Simulation summary

## wurtzite GaN (space group P63mc), In on Ga's site next to Mn on Ga's site, charge -1, spin 5/2, about Cs symmetry, nucleus: Mn with 4 N at 2.06 to 2.07 Å, part of the defect and with the most spin
DFT-HSE06 results
remark: transition-metal guests' couplings missed their lab check; the orbital term is left out, and may be large
isotropic ⁵⁵Mn hyperfine coupling a: -107 MHz
axial ⁵⁵Mn hyperfine coupling b (A∥ = a + 2b): 0.19 MHz

## hexagonal La2O3, substitutional Mn impurity at the La site (Mn_{La}), charge -1, spin 5/2, about C3v symmetry, nucleus: Mn with 4 O at 2.08 to 2.15 Å, part of the defect and with the most spin
DFT-HSE06 results
remark: transition-metal guests' couplings missed their lab check; the orbital term is left out, and may be large
isotropic ⁵⁵Mn hyperfine coupling a: -117 MHz
axial ⁵⁵Mn hyperfine coupling b (A∥ = a + 2b): -1.84 MHz

## zinc-blende SiGe (space group F-43m), interstitial Mn, an ordered alloy, charge 0, spin 3/2, about C3v symmetry, nucleus: Mn with 4 Si at 2.43 to 2.53 Å and 6 Ge at 2.77 to 2.86 Å, part of the defect and with the most spin
DD-PBE0 on HSE06 geometries results
remark: transition-metal guests' couplings missed their lab check; the ground state is unsure; the orbital term is left out, and may be large
isotropic ⁵⁵Mn hyperfine coupling a: -113 MHz
axial ⁵⁵Mn hyperfine coupling b (A∥ = a + 2b): 12.5 MHz